DFT results

Calculations on an O atom (neighbours Ga at 1.84 Å (which has 4 O), Ga at 1.91 Å (5 O), Zn at 2.09 Å (4 O), In at 2.65 Å (6 O); 2.54 Å from the defect) at interstitial H (charge -1; as H on metal; nearest metals Zn at 1.8 Å, Zn at 2.0 Å, Ga at 2.0 Å, Ga at 2.8 Å and Zn at 3.1 Å) in amorphous InGaZnO4 (cooled at 3 K/ps) with r²SCAN (remark: such values missed their lab check; a learned potential made the glass; usually not the lowest form at this charge) yield a ¹⁷O C_Q of -3.35 MHz and an electric-field-gradient (EFG) asymmetry η of 0.78.